Q: What does DFT (PBEsol) give for BaPbH6(11-20) [R-3m, rhombohedral] (10.9-Å-thick slab)?
A: The distance between the film's outermost nuclei is 9.863 Å and the shortest distance between two atoms is 1.893 Å.

Task: estimate the DFT (PBEsol) result for ruthenium-site platinum (Pt_Ru) (next to 6 Co and 6 Ru) in Ru2Ir5Co5 [P3m1, trigonal] (25% Pt doping).
Answer: density of states within about 0.4 eV of the Fermi level 1.152 states/eV per atom, spin polarisation near the Fermi level -6.23 %, net spin moment of the cell 15.74 μB and largest spin moment on one atom 1.849 μB

Task: estimate the DFT-LDA result for an isolated sheet of HfZrVSe6 [P3m1, trigonal] (2L) (remark: doubtful).
Answer: work function 5.8 eV

Task: estimate the r2SCAN meta-GGA result for MgCdS2 [R-3m, rhombohedral].
Answer: lattice constant a 3.771 Å and lattice constant c 18.50 Å